Simulation summary

formula; symmetry; system; method; result
phenakite-type Be2GeO4; -; -; r²SCAN; "shear modulus of elasticity 88 GPa; Young's modulus E 225 GPa"
TaFeSi; #62; -; r²SCAN; average volume per atom 13.6 A^3/atom
gamma-Y2Si2O7; P21/c; interstitial Ni; the study of a defect (r²SCAN, against HSE06's band edges); "E_form (mid-gap Fermi level, growth conditions favoring the defect) 2.77 eV; ΔEf of the interstitial (EF at mid-gap, μ of the pure element) 2.77 eV"
BeCdSi2P4; #82; Ni(Cd) center; the study of a defect in HSE06 (with r²SCAN's lattice and size correction); "EC − ED (HSE06) 2.02 eV; acceptor transition level of the defect above the valence band maximum (HSE06) 1.05 eV; HSE06 ionization energy of the deepest defect level, measured from the nearer band edge 1.01 eV"
HgCdTeS; Pna21; -; G0W0 from r²SCAN (with r²SCAN's spin-orbit coupling added); "theoretical direct QP gap (G₀W₀+SOC) 1.00 eV; theoretical difference between the direct and fundamental band gaps (G0W0+SOC) 0.00 eV"
La2ZnSnBi3; #115; -; r²SCAN+rVV10; total magnetic moment per atom 0.00 μ_B/atom
LaCd3As3; #40; -; r²SCAN; theoretical band-gap energy 0.69 eV
Sr2Ti3O8; #12; Cu(Sr) center; r²SCAN, against HSE06's band edges; "donor CTL below the CB minimum 3.20 eV; acceptor ionization energy 2.46 eV; distance of the deepest charge transition level from the closer band edge 2.03 eV"
Zr6ZnGa; #200; (321) face; r²SCAN; surface energy σ 1.84 J/m2
Ta7Ru6B8; P6/m; -; r²SCAN+rVV10; total magnetic moment per atom 0.00 μ_B/atom
Ca7NbSi2N9; #2; -; r²SCAN; "shear modulus of elasticity 59 GPa; Young's modulus E 147 GPa"
Zr3PtC; Cmcm; -; r²SCAN+rVV10; K0 168 GPa